At the a search for surface states (r2SCAN+rVV10) level, CdIn2GeN4 (I-42m, No. 121) (remark: may differ on a face or cut of like energy) shows a calculated energy depth to which empty surface states extend into the bandgap of 0.00 eV, a calculated intrusion of filled surface bands into the bulk gap of 0.15 eV and a calculated energy range of the band gap covered by surface states of 0.15 eV.